Computed values

The reaction Si-CH3 + H2S → Si-SH + CH4 of one molecule with one Si-CH3 bond in amorphous hydrogenated silicon carbonitride (a-SiCN:H) containing 39 at.% hydrogen (Si36N22C28H54 model) (single site chosen for a low-energy product: bond length 1.87 Å, Si under attack with 2 N and 2 C neighbors, departing C with 3 H and 1 Si neighbors and angles to the bond of 109°, 110° and 114°) was studied in r²SCAN+rVV10 (remark: the glass is a bond-switching model), where its zero-point energy correction to the pre-reaction complex energy (relative to the free gas and the empty glass) equals 0.09 eV and its zero-point contribution to the reaction energy (referenced to the isolated molecule and the empty glass, by-product in the gas phase) equals 0.07 eV. Within r²SCAN+rVV10, the reaction Hf-O + NH3 → Hf-NH2 + H-O of one molecule with one Hf-O bond in vitreous HfSiO4 (one typical reaction site, bond length 2.07 Å, first shell of the attacked Hf: 6 O, of the leaving O: 1 Si and 2 Hf at 100° and 141° to the bond) (remark: a learned potential made the glass) is found to have a zero-point energy correction to the pre-reaction complex energy (relative to the free gas and the empty glass) of 0.18 eV. Within r²SCAN+rVV10, the reaction Si-N + H2O → Si-OH + H-N of one molecule with one Si-N bond in SiN:H (Si-rich, amorphous, H content 13 at.%, model Si52N56H16) (at one 1.75 Å bond picked for a low transition state, with the attacked Si bonded to 3 N and 1 Si, and the leaving N to 1 H and 2 Si at angles of 109° and 123° to the bond) (remark: the glass is a bond-switching model) is found to have a zero-point energy correction to the pre-reaction complex energy (relative to the free gas and the empty glass) of 0.06 eV. The reaction B-O + H2 → B-H + H-O of one molecule with one B-O bond in amorphous Si28B6P4O75 (BPSG, 3 B : 2 P : 14 Si) (one scissile bond (1.37 Å, chosen for a low TS), attacked B center bound to 3 O, leaving-group O to 1 B and 1 Si at 129° to the scissile bond) was studied in r²SCAN+rVV10 (remark: the glass is a bond-switching model), where its zero-point energy correction to the pre-reaction complex energy (relative to the free gas and the empty glass) equals 0.16 eV and its ZPE-corrected minus uncorrected reaction energy (both measured from the free gas and the empty glass) equals 0.28 eV. The reaction Si-N + NH3 → Si-NH2 + H-N of one molecule with one Si-N bond in amorphous SiBCN with 8% H (modelled as Si28B24N54C8H10) (at one 1.67 Å bond picked as typical, with the attacked Si bonded to 3 N and 1 C, and the leaving N to 3 Si at angles of 124° and 140° to the bond) was studied in r²SCAN+rVV10 (remark: the glass is a bond-switching model; this glass's gap and easiest reactions may be those of defects), where its zero-point energy correction to the pre-reaction complex energy (relative to the free gas and the empty glass) equals 0.22 eV. Within r²SCAN+rVV10, the reaction Si-O + HF → Si-F + H-O of one molecule with one Si-O bond in vitreous Hf2Si2O5N2 (at one 1.6 Å bond picked for a low transition state, with the attacked Si bonded to 3 O and 1 N, and the leaving O to 1 Si and 1 Hf at an angle of 137° to the bond) (remark: a learned potential made the glass; other bonds change too) is found to have a zero-point energy correction to the pre-reaction complex energy (relative to the free gas and the empty glass) of 0.04 eV. Within r²SCAN+rVV10, the reaction Si-N + H2 → Si-H + H-N of one molecule with one Si-N bond in amorphous Si2N2O (at one 1.88 Å bond picked for a low transition state and for a low product, with the attacked Si bonded to 4 N, and the leaving N to 3 Si at angles of 89° and 156° to the bond) (remark: a learned potential made the glass) is found to have a zero-point energy correction to the pre-reaction complex energy (relative to the free gas and the empty glass) of 0.17 eV, a zero-point energy correction to the transition-state energy relative to the free gas and the empty glass of 0.16 eV and a ZPE-corrected minus uncorrected reaction energy (both measured from the free gas and the empty glass) of 0.31 eV. Within r²SCAN+rVV10, the reaction Si-O + NH3 → Si-NH2 + H-O of one molecule with one Si-O bond in Si36O75H6 model of amorphous SiO2 with a 1:6 OH-to-Si ratio (attack on the Si of an SiO4 unit at one 1.63 Å bond chosen for a low saddle point, leaving O shared by 2 Si with a bridging angle of 138°) (remark: the glass is a bond-switching model) is found to have a zero-point energy correction to the pre-reaction complex energy (relative to the free gas and the empty glass) of 0.13 eV and a ZPE-corrected minus uncorrected reaction energy (both measured from the free gas and the empty glass) of 0.08 eV. The reaction Si-N + H2S → Si-SH + H-N of one molecule with one Si-N bond in amorphous Si3N4 (at one 1.81 Å bond picked as typical, with the attacked Si bonded to 4 N, and the leaving N to 3 Si at angles of 114° and 125° to the bond) was studied in r²SCAN+rVV10 (remark: a learned potential made the glass; other bonds change too), where its zero-point energy correction to the pre-reaction complex energy (relative to the free gas and the empty glass) equals 0.16 eV and its ZPE-corrected minus uncorrected reaction energy (both measured from the free gas and the empty glass) equals 0.19 eV. The reaction Ge-O + H2 → Ge-H + H-O of one molecule with one Ge-O bond in vitreous GeO2 (single typical site: bond length 1.76 Å, Ge under attack with 4 O neighbors, departing O with 2 Ge neighbors and a bond angle of 126°) was studied in r²SCAN+rVV10 (remark: a learned potential made the glass), where its zero-point energy correction to the pre-reaction complex energy (relative to the free gas and the empty glass) equals 0.06 eV. Within r²SCAN+rVV10, the reaction P-O + H2 → P-H + H-O of one molecule with one P-O bond in Si32P4O74 supercell representing PSG with Si/P = 8 (at one P–O–Si linkage of 147° chosen for a low-energy product, scissile bond 1.58 Å, 4 O around the attacked P, 1 P and 1 Si around the leaving O) (remark: the glass is a bond-switching model) is found to have a zero-point energy correction to the pre-reaction complex energy (relative to the free gas and the empty glass) of 0.10 eV and a ZPE-corrected minus uncorrected reaction energy (both measured from the free gas and the empty glass) of 0.27 eV. The reaction Si-N + H2O → Si-OH + H-N of one molecule with one Si-N bond in a-SiOCN (11 at.% H, Si40O40N18C10H14 supercell) (one representative scissile bond of 1.72 Å making angles of 122° and 127° at N, first shells: 2 O and 2 N around the attacked Si, 3 Si around the leaving N) was studied in r²SCAN+rVV10 (remark: the glass is a bond-switching model), where its zero-point energy correction to the pre-reaction complex energy (relative to the free gas and the empty glass) equals 0.10 eV. The reaction Si-O + H2O → Si-OH + H-O of one molecule with one Si-O bond in organosilicate glass (SiCOH) with two methyl groups to three Si (modelled as Si27C18O45H54) (at one 1.64 Å bond picked for a low product, with the attacked Si bonded to 3 O and 1 C, and the leaving O to 2 Si at an angle of 140° to the bond) was studied in r²SCAN+rVV10 (remark: the glass is a bond-switching model), where its zero-point energy correction to the pre-reaction complex energy (relative to the free gas and the empty glass) equals 0.07 eV, its zero-point energy correction to the transition-state energy relative to the free gas and the empty glass equals -0.01 eV and its ZPE-corrected minus uncorrected reaction energy (both measured from the free gas and the empty glass) equals 0.10 eV. The reaction Si-CH3 + HCl → Si-Cl + CH4 of one molecule with one Si-CH3 bond in OSG (SiCOH) with one methyl group per Si atom (modeled as Si22C22O33H66) (site selected as typical, Si–C distance 1.84 Å, first shell of 3 O and 1 C for the attacked Si, 3 H and 1 Si for the leaving C, Si–C–neighbor angles 111°, 111°, 111°) was studied in r²SCAN+rVV10 (remark: the glass is a bond-switching model), where its zero-point energy correction to the pre-reaction complex energy (relative to the free gas and the empty glass) equals 0.05 eV, its zero-point energy correction to the transition-state energy relative to the free gas and the empty glass equals 0.06 eV and its zero-point contribution to the reaction energy (referenced to the isolated molecule and the empty glass, by-product in the gas phase) equals 0.08 eV. The reaction Si-O + H2O → Si-OH + H-O of one molecule with one Si-O bond in vitreous Y2Si2O7 (one scissile bond (1.57 Å, chosen for a low TS), attacked Si center bound to 4 O, leaving-group O to 1 Si and 1 Y at 139° to the scissile bond) was studied in r²SCAN+rVV10 (remark: a learned potential made the glass; other bonds change too; includes a lasting rearrangement of the glass), where its zero-point energy correction to the pre-reaction complex energy (relative to the free gas and the empty glass) equals 0.11 eV. Within r²SCAN+rVV10, the reaction Zr-O + NH3 → Zr-NH2 + H-O of one molecule with one Zr-O bond in vitreous ZrO2 (at a typical 2.02 Å bond making Zr–O–Zr angles of 107° and 145°, target Zr bonded to 7 O, leaving O to 3 Zr) (remark: a learned potential made the glass; other bonds change too) is found to have a zero-point energy correction to the pre-reaction complex energy (relative to the free gas and the empty glass) of 0.17 eV.